Calculated properties

harmonic transition-state theory on r2SCAN+rVV10//rev-vdW-DF2 predicts that the reaction Mo(CH2CHCH2)Cp(CO)2* → Mo(CH2CHCH)Cp(CO)2* + H* on Mo(110) precovered with 4.6 O per nm² (surface cell area 1.75 nm²) (remark: the same calculation in rev-vdW-DF2 missed its lab check on clean surfaces' barriers; any barrier to entering the layer is left out; may be too fast, as any rise to the separated fragments isn't counted) has a log10 of the reaction probability per collision from the gas (300 °C, if the layer doesn't block it) of 0.0.
HISS predicts that a calcium-for-indium substitution in cubic In2O3 (In sublattice position coordinated by 6 O atoms, mean separation 2.18 Å, total spin magnetization 1 μB (charge state 0), 0 μB (charge state -1)) (remark: the same atoms are lower as another defect; such barriers missed their lab check, and real ones can be far lower) has a classical capture barrier from the configuration-coordinate curves (electron capture at charge 0) of 0.16 eV.
transition-state theory on rev-vdW-DF2//r2SCAN+rVV10 gives the reaction GeH3SiH3(g) → GeH2SiH3* + H* (dissociative adsorption) at the two atoms of one dimer (bare Ge and bare Ge) on clean Ge(001)-2×1 (2.56 nm² cell) (remark: r2SCAN+rVV10 missed its lab check on barriers) a log10 of the rate of crossing the barrier in s⁻¹ (from the gas at 1 Torr, per free site, 300 °C) of 0.1, a log10 of the rate of crossing the barrier in s⁻¹ (from the gas at 1 Torr, per free site, 400 °C) of 0.2, a log10 of the rate of crossing the barrier in s⁻¹ (from the gas at 1 Torr, per free site, 500 °C) of 0.4, a log10 of the rate constant of crossing the barrier in s⁻¹ (from the adsorbed state, 300 °C) of 7.2, a log10 of the rate constant of crossing the barrier in s⁻¹ (from the adsorbed state, 400 °C) of 7.9 and a log10 of the rate constant of crossing the barrier in s⁻¹ (from the adsorbed state, 500 °C) of 8.5.
r2SCAN+rVV10 predicts that one Pb atom on free-standing monolayer 1T-HfS2 with two S vacancies, one in each face and as close as they can be (at the transition state for passing through) (remark: the spin state depends on the k-mesh) has a Hirshfeld moment of Pb of 0.00 μB and a net spin moment of 2 μB.